1. Zn/Mo co-doped tetragonal ZrO2 (P42/nmc) with 6.25% Zn and 6.25% Mo on the cation sites, stress-free, Zr28Zn2Mo2O64 SQS supercell, one configuration: LDA (remark: the same calculation in r2SCAN+rVV10 missed its lab check; the tetragonal cell is distorted, and is tetragonal only on average) ΔE relative to the polar Pca2_1 phase -4.3 meV per formula unit
2. amorphous InGaZnO_x (In/Ga/Zn molar ratio 2/3/1), Ga atom (bonded to 4 O; 3.80 Å from the defect) at an O vacancy with one H 2.0 Å away (charge -1; as H on metal; the missing O was bonded to 1 In and 2 Ga; the metals nearest to the vacant site are In at 1.5 Å, Ga at 2.0 Å, Ga at 2.6 Å, Zn at 3.3 Å and Ga at 3.4 Å): r²SCAN (remark: such values missed their lab check; a learned potential made the glass; it may ionize in a larger cell; metals trap two of the electrons, and in HSE06 such forms are almost never as stable as charge +1) C_Q(⁷¹Ga) 28.1 MHz, quadrupole asymmetry parameter η 0.50
3. H in place of one Ni atom 4.4 Å below the Ni-terminated δ-Ni2Si(100) surface, axes b < a < c, H sits at the side of the vacancy, whose formation is included: BEEF-vdW on rescaled rev-vdW-DF2 geometries (remark: the same calculation in rev-vdW-DF2 missed its lab check on pure metals; the clean slab may be magnetic) substitution energy of H for Ni, H from gaseous ½ H2, Ni returned to ferromagnetic solid Ni 2.04 eV
4. transition state for the gas-phase protolysis reaction WCl5I + HI → WCl4I2 + HCl, singlet-state reaction: ωB97X-D3(BJ) imaginary frequency magnitude 701 1/cm, Hirshfeld charge of the first reactant fragment -0.16 e
5. Sn_6 on H-terminated Si(100)-(2×1), one H per dimer atom, unreacted with the surface: GGA-PBEsol (remark: the same calculation in r2SCAN+rVV10 missed its lab check) E_upright/heaped − E_flat -1.97 eV
6. MgO (Fm-3m), Al on Mg's site next to N on O's site, charge +1, spin 1/2, about C2v symmetry, nucleus: Mg with 5 O at 2.05 to 2.13 Å and 1 N at 2.16 Å, 2.16 Å from the atom with the most spin, mean of 4 alike: PBEsol on HSE06 geometries (remark: the isotropic part lacks core polarization) isotropic hyperfine constant a(²⁵Mg) -0.02 MHz, anisotropic ²⁵Mg hyperfine coupling constant b (A∥ = a + 2b) -0.87 MHz
7. amorphous HfSiO4, reaction Hf-O + H2S → Hf-SH + H-O of one molecule with one Hf-O bond, at one 2.07 Å bond picked as typical, with the attacked Hf bonded to 6 O, and the leaving O to 1 Si and 2 Hf at angles of 100° and 141° to the bond: PBE0-D3(BJ) on r2SCAN+rVV10 geometries (remark: the same calculation in r2SCAN+rVV10 missed its lab check on reaction energies; a learned potential made the glass; other bonds change too; the search is unsure in glasses with a metal; the attacked bond doesn't fully break) ΔrE relative to the infinitely separated molecule and glass, negative if exoergic 0.62 eV
8. SiGeSeTe in SnS-type monolayer form, Si and Se up, Ge and Te down, zigzag-polarized form, at the polar phase's lattice: r²SCAN (remark: not checked against measurements; the gap closes away from the polar form, so it's sensitive to the k-mesh) relative energy E_rel with the polar configuration as reference 853.48 meV per 4-atom cell
9. regular Ge-Ge bond site near the interface in model 2 of the GeO2/Ge(001) stack, 0.0 Å into the Ge from interface 1, total charge +1, reaction: Ge-H-Ge → Ge-Ge + H on a nearby anion: r²SCAN (remark: one path at one site in one model; the products have a lower arrangement; not checked against measurements) ETS − EFS 2.02 eV, total-energy change from initial to final state -0.72 eV
10. the gas-phase protolysis TiClI3 + HCl → TiCl2I2 + HI: ωB97M-V//ωB97X-D3(BJ) (remark: this method missed its lab check on activation energies) activation enthalpy at 298 K relative to the separated reactants on the singlet surface 57.9 kJ/mol
11. Ru (P63/mmc), ordered alloy with Pd substituting for 1 of 16 Ru atoms, neutral Ru15Pd supercell, space group P-6m2, uniaxial tension along [0001], all other stress components relaxed: GGA-PBEsol true stress at 10% tensile strain 38.1 GPa, true stress at 11.2% tensile strain 38.8 GPa, true stress at 12.5% tensile strain 38.4 GPa, true stress at 15% tensile strain 38.6 GPa, true stress at 17.5% tensile strain 38.0 GPa
12. O on N's site beside O on N's site in free-standing monolayer h-BN: HSE06 (remark: the conduction band edge is a weakly bound state; a charge is only barely stable; such values missed their lab check) trap depth Ec − Et (-/0) 0.14 eV
13. (101) face of alpha-cristobalite SiO2 carrying 4.9 hydroxyls per square nanometre as single silanols, C atom (bonded to 3 H and C; one of 10 alike) of intact adsorbed bis(N,N'-diisopropylacetamidinato)magnesium, surface coverage 0.61 nm⁻²: r2SCAN on r2SCAN+rVV10 geometries (remark: at best metastable, as a reacted form is lower) net Bader charge of the carbon atom in the ground state 0.02 e, final-state Bader charge of C, including the core-hole charge -1.10 e, Bader electron gain ΔN of the adsorbate in response to core ionization (overestimates the transferred charge) 0.06, max–min spread in initial-state C 1s chemical shifts among like atoms 0.77 eV
14. fluorinated rutile GeO2(110), with 5.6 terminal F and 5.6 bridging F per nm², recoil ejection of F from the surface, kick along the outward normal to the F atom, which has 1 F-Ge bond to the surface and is outermost, 1.07 nm² cell at 0 K: PBEsol on r2SCAN geometries (remark: not checked against measurements) vertical dissociation energy for removing a neutral fluorine atom at fixed geometry 4.99 eV
15. interstitial O near the interface of orthorhombic Hf0.5Zr0.5O2(100) on amorphous SiO2, 0.8 Å into the amorphous SiO2 from interface 2, bonded to 1 O + 1 Si at charge +2, bonded to 1 Hf + 2 Si at charge -2: HISS (remark: one site in one model; not converged with the cell's size; the same calculation in HSE06 missed its lab check) (0/-2) charge transition level above the VBM of orthorhombic Hf0.5Zr0.5O2 3.44 eV
16. SnS2-supported HfSSe layer (S-Hf-Se bottom to top) under the AbC AbC → AbC BcA sliding transition, stacking sequence read from the bottom up, capital letters denote anions, lattice-matched by strain: optB86b-vdW (remark: not checked against measurements) lattice parameter 3.669 angstrom, shift in the vacuum electrostatic potential step, Δ(V_above − V_below) 10.4 mV, magnitude of ΔP_2D/2 on switching (out-of-plane dipole per unit area) 0.046 pC/m